- alpha-quartz SiO<sub>2</sub> in No. 154, F<sub>O</sub>-P<sub>Si</sub> complex, charge +1, spin 1/2, about C1 symmetry, nucleus: Si with 4 O at 1.59 to 1.68 Å, 2.97 Å from the atom with the most spin, mean of 2 alike: HSE (remark: this charge is never the stable one; the isotropic part lacks core polarization) ²⁹Si HFC A<sub>xx</sub> (principal value of smallest magnitude) 2.39 MHz, median-magnitude eigenvalue of A(²⁹Si) 2.79 MHz, ²⁹Si HF tensor principal value A<sub>ii</sub> (largest in magnitude) 3.62 MHz
- 4H-SiC in P63mc, B on C's site next to O on C's site, 4H polytype, charge 0, spin 1/2, on the hexagonal site of C and the quasi-cubic site of C, about Cs symmetry, nucleus: Si with 4 C at 1.86 to 1.90 Å, 3.09 Å from the atom with the most spin, mean of 2 alike: HSE (remark: the isotropic part lacks core polarization) ²⁹Si HFC A<sub>xx</sub> (principal value of smallest magnitude) -26.2 MHz, median-magnitude eigenvalue of A(²⁹Si) -26.8 MHz, ²⁹Si HF tensor principal value A<sub>ii</sub> (largest in magnitude) -29.9 MHz
- Si, Cd<sub>Si</sub>, charge -1, spin 1/2, about Cs symmetry, nucleus: Si with 3 Si at 2.32 to 2.33 Å and 1 Cd at 2.61 Å, with the most spin: HSE (remark: sensitive to the k-mesh; the isotropic part lacks core polarization) ²⁹Si HFC A<sub>xx</sub> (principal value of smallest magnitude) -72.9 MHz, median-magnitude eigenvalue of A(²⁹Si) -73.1 MHz, ²⁹Si HF tensor principal value A<sub>ii</sub> (largest in magnitude) -206 MHz
- β-Si<sub>3</sub>N<sub>4</sub> in No. 176, Ge<sub>N</sub>, charge +2, spin 1/2, on the N site with 3 Si at a mean 1.73 Å, about C1 symmetry, nucleus: Si with 3 N at 1.69 to 1.72 Å and 1 Ge at 2.23 Å, 2.23 Å from the atom with the most spin: HSE (remark: this charge is never the stable one; the isotropic part lacks core polarization) ²⁹Si HFC A<sub>xx</sub> (principal value of smallest magnitude) -12.9 MHz, median-magnitude eigenvalue of A(²⁹Si) -13.2 MHz, ²⁹Si HF tensor principal value A<sub>ii</sub> (largest in magnitude) -26.1 MHz